Task: estimate the rVV10 result for W2CrMoO12 (space group Cm).
Answer: density 5.805 g/cm³, mean distance to the nearest neighbour 1.750 Å, lattice constant a 7.749 Å, lattice constant b 7.346 Å, lattice constant c 7.453 Å and β of the conventional cell 107.4 °

Q: What does PBEsol give for Sn3Si8Ge (space group P31m)?
A: The density is 3.840 g/cm³, the mean distance to the nearest neighbour is 2.426 Å, the lattice constant a is 6.982 Å, the lattice constant c is 6.694 Å, the mean distance from Ge to its 4 nearest neighbours is 2.466 Å and the mean distance from Si to its 4 nearest neighbours is 2.465 Å.

Q: What does PBE give for TeSe5 (space group C2)?
A: The density is 4.910 g/cm³, the mean distance to the nearest neighbour is 2.454 Å, the lattice constant a is 12.95 Å, the lattice constant b is 4.332 Å, the β of the conventional cell is 126.5 ° and the mean distance from Te to its 2 nearest neighbours is 2.629 Å.

Task: estimate the PBEsol result for SnPbGeSiO8 (space group Pmmm).
Answer: density 7.008 g/cm³, mean distance to the nearest neighbour 1.916 Å, lattice constant a 3.050 Å, lattice constant b 6.499 Å, lattice constant c 6.629 Å and mean distance from Sn to its 6 nearest neighbours 2.008 Å

Q: What does r²SCAN give for Ca3MgF8 (space group Pm-3m)?
A: The density is 3.260 g/cm³, the mean distance to the nearest neighbour is 2.248 Å, the lattice constant a is 5.325 Å, the mean distance from Ca to its 8 nearest neighbours is 2.337 Å and the mean distance from Mg to its 8 nearest neighbours is 2.218 Å.

Task: estimate the r²SCAN result for HfTiMoN3 (space group Pm).
Answer: density 9.580 g/cm³, mean distance to the nearest neighbour 2.109 Å, lattice constant a 5.429 Å, lattice constant b 3.059 Å, lattice constant c 7.605 Å and β of the conventional cell 90.97 °

Task: estimate the PBEsol result for CoNb2O6 (cobalt niobate) (space group C2/m).
Answer: density 5.273 g/cm³, mean distance to the nearest neighbour 1.865 Å, lattice constant a 9.752 Å, lattice constant b 3.730 Å, lattice constant c 6.493 Å and β of the conventional cell 114.7 °
Experimentally, CoNb2O6 (Pbcn) has a density of 5.56 g/cm³.

Q: What does PBE give for MgZnSi2O6 (space group R3)?
A: The density is 4.366 g/cm³, the mean distance to the nearest neighbour is 1.832 Å, the lattice constant a is 4.794 Å, the lattice constant c is 13.87 Å and the mean distance from Si to its 6 nearest neighbours is 1.813 Å.

Q: What does PBEsol give for luzonite-type InGa3P4?
A: The density is 4.349 g/cm³, the mean distance to the nearest neighbour is 2.389 Å, the lattice constant a is 5.551 Å, the mean distance from In to its 4 nearest neighbours is 2.502 Å and the mean distance from Ga to its 4 nearest neighbours is 2.373 Å.

Task: estimate the PBEsol result for Cs2TeBr3Cl3 (space group Fmm2).
Answer: density 4.038 g/cm³, mean distance to the nearest neighbour 2.869 Å, lattice constant a 10.60 Å, lattice constant b 10.72 Å, lattice constant c 10.71 Å and mean distance from Cl to its nearest neighbour 2.547 Å

Task: estimate the PBE result for Sn3SiGe2C2 (space group Cmm2).
Answer: density 5.634 g/cm³, mean distance to the nearest neighbour 2.182 Å, lattice constant a 6.933 Å, lattice constant b 8.155 Å, lattice constant c 5.771 Å and mean distance from Ge to its 4 nearest neighbours 2.624 Å

Task: estimate the PBE result for Na2TaSbO6 (space group P21/c).
Answer: density 6.175 g/cm³, mean distance to the nearest neighbour 2.075 Å, lattice constant a 5.499 Å, lattice constant b 5.558 Å, lattice constant c 9.563 Å and β of the conventional cell 125.1 °